Computed values

## germanium carbide (R-3m, #166)
PBEsol on HSE06 bands with spin–orbit coupling results
remark: doubtful
μh along the stress axis at 300 K: 108.7 cm² V⁻¹ s⁻¹
300 K mobility of holes averaged over directions perpendicular to the stress: 769.4 cm² V⁻¹ s⁻¹